Calculated properties

Task: estimate the rev-vdW-DF2//r2SCAN+rVV10 result for bis(ethylcyclopentadienyl)ruthenium adsorbed on a full inhibitor layer of 1-hexyne (bound by BuCCH → C6H9* + ½ H2; 6.1 per nm²) on bare Cu(111) (1.48 nm² cell) (remark: not checked against measurements).
Answer: adsorption energy of the intact molecule, negative when bound -0.36 eV

Q: What does DFT (r2SCAN) give for polar Pca2₁ HfO₂ with cation-site fractions of 12.5% La and 6.25% W (fully relaxed Hf₂₆La₄W₂O₆₄ supercell, one special quasi-random structure) (remark: not checked against measurements)?
A: The VRH bulk modulus is 162 GPa and the VRH shear modulus is 82 GPa.

Task: estimate the ωB97X-D3(BJ) result for the reactant complex of the gas-phase ligand exchange MoOCl3 + AlI3 → MoOCl2I + AlClI2 (doublet).
Answer: relative entropy at 298 K and 1 bar (vs. separated reactants) -191.9 J/(mol K), d(O–Al) of the additional bond between the reactants 1.86 Å, Mayer bond order (MBO) of the additional O–Al bond linking the reactants 0.65, Hirshfeld partial charge summed over the first reactant's atoms -0.01 e and net spin population on the first reactant fragment 0.98

Q: What does DFT (r2SCAN) give for a freestanding 2.2-nm-thick (111)-oriented thin film of Rh (space group Fm3̄m, #225) (number of atomic layers N = 10) (remark: magnetic here, unlike the bulk, perhaps spuriously)?
A: The relaxed interlayer distance between layers 1 and 2 from the top is 2.155 Å, the relaxed interlayer distance between layers 2 and 3 from the top is 2.180 Å and the relaxed interlayer distance between layers 3 and 4 from the top is 2.205 Å.

Task: estimate the DFT (PBEsol) result for antipolar orthorhombic (Pbca) ZrO2 with Al on 12.5% of the cation sites and compensating vacancies on 3.12% of the O sites (stress-free, one quasi-random Zr28Al4O62 cell) (remark: not checked against measurements).
Answer: pseudocubic short-axis length 5.006 Å, second-longest pseudocubic lattice parameter 5.052 Å and largest pseudocubic lattice parameter 5.169 Å

Q: What does rev-vdW-DF2 give for the surface reaction BHF_ads → BH_ads + F_ads on single-crystal Mo(321) (remark: this method missed its lab check)?
A: The ETS − EIS, with the adsorbed reactant as initial state is 0.33 eV.

Q: What does HSE06 on r2SCAN geometries give for an O atom (bonded to 2 In and 1 Ga at 1.84 to 2.09 Å) in low-density amorphous InGaZnO₄ (5.24 g/cm³) (defect-free, melt-quenched sample 6) (remark: such values missed their lab check; a learned potential made the glass)?
A: The nuclear quadrupole coupling constant C_Q of ¹⁷O is 2.95 MHz.

Q: What does HSE06 on r2SCAN+rVV10 geometries give for monoclinic (P21/c) Hf0.5Zr0.5O2 with B on 6.25% of the cation sites and compensating vacancies on 1.56% of the O sites (stress-free, one quasi-random Hf15Zr15B2O63 cell) (remark: not checked against measurements)?
A: The offset of the highest occupied level from that of the polar Pca2_1 phase, aligned at the anions is 0.05 eV and the E_CBM − E_CBM(polar Pca21 phase), aligned at the anions is 0.09 eV.